Boltzmann transport at a constant relaxation time (r²SCAN's bands fitted to HSE06's, with spin-orbit coupling) predicts that rock-salt sodium hydride (temperature: 600, bands: hse06, doping: 20) has an n-type Seebeck coefficient S (CRTA, n = 10²⁰ cm⁻³, T = 600 K) of -244 μV/K, a conductivity effective mass at an electron concentration of 10²⁰ cm⁻³ and 600 K of 0.48 m₀, an n-type Fermi surface complexity factor N_v*K* at 10²⁰ cm⁻³ and 600 K of 5.6, a maximum n-type power factor at 600 K (τ = 10 fs) of 46.0 μW/(cm K²), a (S²σ)_max for electron doping along the highest-PF axis (CRTA, τ = 10 fs, T = 600 K) of 46.0 μW/(cm K²) and an n-type power factor anisotropy at 600 K (best-axis peak over worst-axis value at the same doping) of 1.0. r²SCAN predicts that cubic LaY intermetallic (Fd3̄m) has a calculated density of 5.42 g/cm^3, an atomisation energy per atom of 3.99 eV/atom and a N(E_F) of 1.70 per eV per atom. r²SCAN, of the electrons alone, at long wavelengths predicts that chalcopyrite lithium indium telluride (I4̄2d) has a refractive index of 2.528 and a birefringence of 0.089. a learned potential, on a structure that the potential relaxed and DFT didn't predicts that tetragonal Lu₇Y₂Pd₄Zn₂ intermetallic (I4/mmm) has a MLIP-relaxed volume (no DFT relaxation) of 22.30 Å^3/atom, a MLIP formation energy (MLIP-relaxed structure, no DFT relaxation) of -0.606 eV/atom and a MLP-predicted formation energy with respect to competing phases for a structure relaxed by the MLP only, without DFT of 24 meV atom⁻¹.